Compound; Symmetry; Case; Method; Result
Mg3ZnAg2; P4/mmm; -; r2SCAN; formation energy from the elements -0.16 eV per atom
CaAg2S2; P-3m1; -; r2SCAN; formation energy from the elements -1.04 eV per atom
VMoN2; P312; -; PET-OMat-S (machine-learned potential); formation energy from the elements -0.80 eV per atom
ZnSiN2; R-3m; ε_[11-20] = +1%, uniaxial; rMS-RPBEl; "E_strained − E_unstrained 1.097 meV atom⁻¹; uniaxial stress σ (positive in tension) 3.985 GPa"
CdHgZn2S4; I-4; -; PBEsol; Debye characteristic temperature from elastic data 253.8 K
Sr2PtAl; R3m; ε_[11-20] = -1%, uniaxial; HISS; "electronic DOS in a window of about ±0.2 eV centered on the Fermi energy 0.645 states/eV per atom; ⟨vF⟩ 5.514 10⁵ m/s; E_strained − E_unstrained 0.412 meV atom⁻¹; uniaxial stress σ (positive in tension) -0.337 GPa"
Pt3Se4S4; R3; -; HSE06; electronic DOS in a window of about ±0.4 eV centered on the Fermi energy 0.363 states/eV per atom
Hf2GaN; P63/mmc; +1.5% uniaxial strain along [1-100]; r2SCAN; ⟨ε⊥⟩ -0.364 %